Computed values

Q: What does DFT-r2SCAN give for Ca2PuIr2 (Immm)?
A: The electrons per atom (filled shells, Pu 6d) is 3.1, the band centre from the Fermi level (filled shells, Pu 6d) is -2.46 eV, the electrons per atom (filled shells, Pu 5f) is 5.5, the band centre from the Fermi level (filled shells, Pu 5f) is -1.16 eV, the electrons per atom (filled shells, Ir 5d) is 8.1 and the band centre from the Fermi level (filled shells, Ir 5d) is -2.74 eV.

Task: estimate the r2SCAN+U result for rhombohedral CsV(SO4)2 (R-3).
Answer: effective density of valence states at 300 K 6.5e+20 per cm³, distance to the next valence band of its spin 0.10 eV and distance to the valence top of the other spin 1.54 eV

Q: What does DFT-r2SCAN give for YPdAl3 (Pnma)?
A: The electrons per atom (filled shells, Y 4d) is 2.2, the band centre from the Fermi level (filled shells, Y 4d) is -1.92 eV, the electrons per atom (filled shells, Pd 4d) is 9.3, the band centre from the Fermi level (filled shells, Pd 4d) is -4.44 eV, the electrons per atom (filled shells, Al 3p) is 2.2 and the band centre from the Fermi level (filled shells, Al 3p) is -3.16 eV.

Q: What does DFT-r2SCAN give for orthorhombic Sc4CSe2 (Cmmm)?
A: The nearest neighbours (Sc–C) is 2.25 Å and the nearest neighbours (Sc–Se) is 2.65 Å.

Task: estimate the r2SCAN+rVV10 result for BiInSe3 (Cmc21).
Answer: electron mass (along a) 0.19 m_e, electron mass (along b) 0.40 m_e and electron mass (along c) 0.61 m_e

Task: estimate the DFT-r2SCAN result for hexagonal Sr6CrN5 (P6_3/mcm).
Answer: field gradient Vzz (Sr) 8.98 ×10²¹ V/m², field gradient's asymmetry (Sr) 0.23, quadrupole coupling size (Sr) 66.2 MHz, highest NQR line (Sr) 11.0 MHz, field gradient Vzz (Cr) -7.54 ×10²¹ V/m² and field gradient's asymmetry (Cr) 0.96

Q: What does DFT-r2SCAN give for orthorhombic CrAlGe (F222)?
A: The calculated band gap is 0.0 eV.

Q: What does r2SCAN+rVV10 give for monoclinic CaPb2SnCl8 (P2/m)?
A: The electron density of states mass is 1.6 m_e, the effective density of conduction states at 300 K is 5.2e+19 per cm³, the distance to the next conduction band is 0.12 eV, the hole mass is 1.3 m_e, the hole density of states mass is 1.6 m_e and the effective density of valence states at 300 K is 5e+19 per cm³.

Q: What does r2SCAN+rVV10 give for orthorhombic CeS3 (Cmcm)?
A: The energy above hull is 6 meV/atom, the cohesive energy is 4.95 eV/atom and the density is 3.94 g/cm³.

Task: estimate the DFT-r2SCAN result for Rb4B9S9 (P-1).
Answer: electrons per atom (filled shells, Rb 4p) 6.0, band centre from the valence band top (filled shells, Rb 4p) -10.26 eV, electrons per atom (filled shells, B 2p) 2.4, electrons per atom (filled shells, S 3p) 4.5 and band centre from the valence band top (filled shells, S 3p) -2.23 eV

Task: estimate the DFT-r2SCAN result for BaSrAl (I4mm).
Answer: shear modulus 11.1 GPa, Young's modulus 27.3 GPa, Poisson ratio 0.23, density 3.30 g/cm³, hydrostatic bulk modulus 16.4 GPa and universal anisotropy index 0.67

Task: estimate the DFT-r2SCAN result for pyrite-type PdAs2.
Answer: absorption of a small sphere in water (400 to 700 nm) 8.6 μm²/μm³ and absorption of a small sphere in water (700 to 1350 nm) 2.9 μm²/μm³

Task: estimate the r2SCAN+rVV10 result for orthorhombic CsRb2MgCl5 (Immm).
Answer: electron mass (along c) 0.44 m_e, electron mass (along a) 0.46 m_e and electron mass (along b) 0.50 m_e

Task: estimate the DFT-r2SCAN result for tetragonal MgNi2Al (P4/mmm).
Answer: energy of formation -0.4 eV per atom

Q: What does DFT-r2SCAN give for hexagonal Ti4GeC3 (P6_3/mmc)?
A: The bulk modulus is 201 GPa.

Q: What does DFT-r2SCAN give for 8H perovskite NaBa4Ru3O12?
A: The bulk over shear modulus is 1.92, the longitudinal sound speed is 5.23 km/s, the transverse sound speed is 2.90 km/s, the mean sound speed is 3.23 km/s, the Debye temperature is 399 K and the minimum lattice thermal conductivity is 1.1 W/(m K).

Q: What does DFT-r2SCAN give for tetragonal CaPd5Sn (P4/mmm)?
A: The colour CIELAB (L*) is 79, the colour CIELAB (a*) is -1, the colour CIELAB (b*) is 4 and the colour CIELAB (C*) is 5.

Q: What does DFT-r2SCAN give for orthorhombic Y2In3Si (Pmm2)?
A: The absorption of a small sphere in water (400 to 700 nm) is 14 μm²/μm³ and the absorption of a small sphere in water (700 to 1350 nm) is 4.5 μm²/μm³.

Task: estimate the DFT-r2SCAN result for La3Ga5HfO14 (P321).
Answer: bulk modulus 136 GPa

Q: What does r2SCAN+rVV10 give for Ca2IrGa (R3m)?
A: The plasma frequency is 3.89 eV, the rms Fermi velocity is 5.09 ×10⁵ m/s, the resistivity times mean free path is 17.6 ×10⁻¹⁶ Ω m², the lowest plasma frequency is 3.72 eV, the highest plasma frequency is 3.98 eV and the resistivity times mean free path along best axis is 17.4 ×10⁻¹⁶ Ω m².

Q: What does DFT-r2SCAN give for the 119Sn Mössbauer spectrum of monoclinic Li4Mn3Ti3Sn2O16 (Cm)?
A: The mean isomer shift against CaSnO3 or SnO2 is 0.19 mm/s.

Q: What does DFT-r2SCAN give for ThMn12-type YCo12?
A: The net moment is 1.6 μB per atom.

Q: What does r2SCAN+U give for hexagonal Ba3Fe2TeO9 (P6_3mc)?
A: The shear modulus is 58.3 GPa, the Young's modulus is 151 GPa, the Poisson ratio is 0.29, the density is 6.40 g/cm³, the hydrostatic bulk modulus is 122 GPa and the universal anisotropy index is 0.38.

Q: What does r2SCAN shifted to the HSE06 gap give for EuLuCuS3 (Cmcm)?
A: The calculated onset above band gap is 0.07 eV, the onset of direct absorption at 10 per μm is 1.71 eV, the direct absorption at 589 nm is 9.3 per μm and the efficiency of an ideal solar cell 0.5 μm thick by direct absorption is 29.0 %.